DFT results

Q: What does DFT (PBEsol) give for P substituting for Si at the Σ5 (310)[001] symmetric tilt grain boundary in fluorite CoSi2 (one solute atom per 0.89 nm²) (remark: not checked against measurements)?
A: The ΔE$_{seg}$ for the lowest-energy segregation site, bulk CoSi$_2$ substitutional reference (negative = attractive) is -0.55 eV.